Simulation summary

At the DFT-r2SCAN level, tin nitride (SnN₂) [Pa3̄] (remark: without LO-TO splitting) shows a top zone-centre optical mode of 882 cm-1.

According to PET-OMAD-S+D3(BJ) (machine-learned potential), strontium silver sulfide (SrAg₂S₂) [I4/mmm] (remark: without LO-TO splitting) has a top zone-centre optical mode of 278 cm-1.